Calculations on an O atom (bonded to 4 Ga at 1.91 to 2.23 Å) in amorphous Ga2O3 (defect-free, melt-quenched sample 2) with HSE06 on r²SCAN geometries (remark: such values missed their lab check; a learned potential made the glass) yield a quadrupole coupling C_Q of ¹⁷O of -2.14 MHz.